r²SCAN-D4//PBE0-D3(BJ) predicts that the gas-phase reaction B(tBu)3 → BH(tBu)2 + Me2C=CH2 (remark: the same calculation in ωB97M-V missed its lab check) has an activation enthalpy at 298 K (one step) of 111.7 kJ/mol.